First-principles data

At the HSE06 ΔSCF on r²SCAN+rVV10 geometries level, a surface N atom (bonded to 2 Si, and to Al of the adsorbate; 1.4 Å below the adsorbate-free surface's top heavy atom) beside the adsorbed product of the step N-H* + AlMe3 → N-AlMe2* + CH4 on Si3N4(0001) (β phase, NH2: 6.0 nm⁻², NH: 6.0 nm⁻²) (coverage 0.67 per nm²) (remark: its lab check passed, but had no case like this; the product may have lower forms) shows a N 1s core-electron binding energy (CEBE) from the adsorbate-free substrate's vacuum level on a scale anchored to one measured line of 399.88 eV and a N 1s BE shift from the substrate signal of -0.56 eV. At the r²SCAN ΔSCF on r²SCAN+rVV10 geometries level, an N atom (in a molecule with no bond to the surface; bonded to 2 C and Ta; one of 4 alike) of intact adsorbed Ta(NMe2)5 on a-SiO2 with OH coverage of 4.1 nm⁻² (coverage 0.69 per nm²) (remark: its lab check passed, but had no case like this; one small patch, and a learned potential made the glass; the surface is metastable, as it has a lower form; at best metastable, as a reacted form is lower) shows a N 1s core-electron binding energy (CEBE) from the adsorbate-free substrate's vacuum level on a scale anchored to one measured line of 402.75 eV.